SrMgAg2Ga2 (P-3m1) by DFT (PBEsol) → atomic volume 21 Å3/atom
Cd3MgS2Se2 (C2/m) by PET-OMat-S (machine-learned potential) → atomic volume 22 Å3/atom
NbGa (I41/amd), (001) surface, 19.7 Å film by TM → density of states within about 0.2 eV of the Fermi energy 0.557 states/eV per atom
delafossite copper gallium oxide (R-3m), zirconium replacing copper, dopant: Zr, 25% by PBEsol+U (remark: doubtful: the moment doesn't fit the electron count, so bands are partly filled on this k-mesh) → net spin magnetisation per cell 1.12 Bohr magnetons, maximum spin magnetic moment on a single atom 0.511 Bohr magnetons
In2AlGaSSe3 (Pm) by HSE06+D3(BJ) → theoretical bandgap 1.6 eV
Ba3Mg2Cu2Sb4 (P-3m1), tin replacing antimony (4-fold site), 1 out of 16 by hybrid DFT (HSE06) → theoretical largest energy gap near the Fermi level 0.550 eV, theoretical ε(lowest unoccupied) − ε(highest occupied) 0.000 eV
scandium oxyfluoride (ScOF) (Fddd), neutral fluorine vacancy, cell size N_atoms = 48 by hybrid DFT (HSE06) → theoretical largest energy gap near the Fermi level 4.464 eV, theoretical ε(lowest unoccupied) − ε(highest occupied) 1.597 eV, net spin magnetisation per cell 1 Bohr magnetons, maximum spin magnetic moment on a single atom 0.107 Bohr magnetons
In6AlSb7 (Cm), lead replacing indium (site 4 of 6), 1 out of 18 by DFT (r2SCAN) → substitutional energy 1.1 eV
GaAl5P5As (P3m1), neutral phosphorus on the arsenic site, cell size N_atoms = 48 by DFT (r2SCAN) → average displacement of first-nearest-neighbor atoms away from the defect site -0.053 Å, largest atomic shift in the host crystal 0.063 Å
Pb5S3SeTe (Imm2), (100) surface, film thickness 8.5 Å by HISS+SOC → conduction band minimum below the vacuum level 3.9 eV
Ga7Al3 (P-1) by mBEEF → density of states within about 0.4 eV of the Fermi energy 0.376 states/eV per atom
SrGaAlSe4 (P4/nbm), (101) surface, film thickness 4.8 Å by BEEF-vdW (remark: doubtful: it includes the strain energy of another functional's geometry) → surface energy σ 0.3 J m-2